Mo2As2O [R-3m], -1.5% uniaxial strain along [0001] / r2SCAN meta-GGA / lattice constant a 4.250 Å / lattice parameter c 18.90 Å / D_calc 6.026 g/cm³ / avg. NN distance rNN 2.113 Å / shortest O nearest-neighbour distance 1.884 Å / longest O bond length in the first coordination shell 1.884 Å
ScAl3N4 [Pm-3m] / DFT (PBE) / calculated bandgap 2.1 eV
AlBaSiH [P3m1], -2.4% biaxial strain in the (0001) plane, other dimensions held / DFT (PBE) / mean in-plane normal stress in the tension-positive convention -4.228 GPa
GeSb2Se2Te2 [R3m] / SCAN (remark: doubtful: it includes the strain energy of another functional's geometry) / E_form -0.1 eV/atom